DFT results

compound	case	functional	remark	ionisation energy (from the bulk band edge, mean of both faces) [eV]
a free-standing (100) film of 6 cation layers cut from monoclinic (P21/c) HfO2	1×2 cell, bare	one-shot HSE06 on r²SCAN+rVV10 orbitals and geometries	this method missed its lab check; the k-mesh can miss a band edge	8.67